First-principles data

Compound; Space group; Case; Method; Remark; Defect formation energy [eV]
CuZnS2; P3m1, #156; neutral Cu_{Zn} defect, under +2% of biaxial strain in the (0001) plane, 36-atom cell, from the pure elements; r²SCAN; -; 1.5
ordered Ge1.5Si1.5N4; R-3m, #166; neutral Vac_{Ge} defect (4-fold site), 28-atom cell, from the pure elements; GGA-PBEsol; -; 8.2
WGeSi; Amm2; neutral Si-on-Ge antisite (next to 2 Ge, 3 Si and 5 W), 24-atom cell, from the pure elements; r2SCAN+SOC; doubtful: it includes the strain energy of another functional's geometry; -0.6
RuIrO4; Cmmm, #65; neutral Vac_{O} defect (next to 2 Ir and 1 Ru), under -1.5% of biaxial strain in the (100) plane ({110} on the underlying tetragonal axes), 24-atom cell, from the pure elements; GGA-PBEsol; -; 3.5
orthorhombic platinum monosilicide; -; neutral Si_{Pt} defect, 32-atom cell, Pt-rich; PET-MAD-S 1.6 (machine-learned potential); -; 4.3
GeSi2C2Sn; P3m1; neutral Ge vacancy (site 1 of 2), 48-atom cell, from the pure elements; GGA-PBE; -; -0.5
TiSiC2; P3m1, #156; neutral Vac_{Si} defect, 36-atom cell, from the pure elements; MACE-MPA-0 (machine-learned potential); -; 5.0
ordered PbS0.5Se0.5; P3m1, #156; neutral Se_{S} defect, 36-atom cell, from the pure elements; GGA-PBEsol; -; 0.0
ordered In0.5Al0.5P0.5Sb0.5; Pmm2, #25; neutral Vac_{Al} defect, 32-atom cell, from the pure elements; PET-OMat-S (machine-learned potential); -; 2.4
C49 titanium disilicide; Cmcm, #63; neutral B_{i} defect, 30-atom cell, Si-rich; LDA; doubtful: it includes the strain energy of another functional's geometry; 2.1
WSSe; -; neutral Vac_{S} defect in a sheet, 36-atom cell, from the pure elements; rSCAN; doubtful: it includes the strain energy of another functional's geometry; 3.1
Pb3Sn2S5; C2/m, #12; neutral S_{i} defect, 30-atom cell, from the pure elements; r²SCAN; doubtful; 1.0